DFT results

Q: What does LAK on r²SCAN geometries give for a Zn atom (bonded to 4 O; 2.64 Å from the defect) at interstitial H (charge -1; as a hydroxyl; nearest metals Zn at 2.6 Å, Zn at 2.7 Å, In at 2.7 Å, In at 2.9 Å and Zn at 3.4 Å) in amorphous InGaZnO4 (remark: such values missed their lab check; a learned potential made the glass; it may ionize in a larger cell; metals trap two of the electrons, and in HSE06 such forms are almost never as stable as charge +1)?
A: The quadrupole coupling C_Q of ⁶⁷Zn is -19.7 MHz.